Simulation summary

| Formula | Symmetry | Functional | Shear modulus [GPa] | Young's modulus [GPa] |
|---|---|---|---|---|
| FeSb2O(O3)F11 | P1 | r2SCAN+U+rVV10 | 10 | 24 |
| Hf3SiO8 | P-43m, cubic | r²SCAN | 99 | 263 |
| Ba4SrFeRu2O12 | P4 | r2SCAN+U | 58 | 148 |
| Pb7Bi4Se13 | C2/m, monoclinic | r2SCAN+rVV10 | 21 | 55 |
| Mn3FeSi4 | R3 | r²SCAN | 113 | 282 |
| DyNiCuSi2 | P4/nmm | r²SCAN | 77 | 194 |
| CaY3CO3 | Pm-3m, cubic | r²SCAN | 106 | 256 |
| SrZn2N2 | P-3m1, trigonal | r²SCAN | 83 | 203 |